Computed values

PBEsol gives Si: silicon with 2 O and 1 H added, in charge state −1, structure 27c57b an E − E_start of -0.13 eV.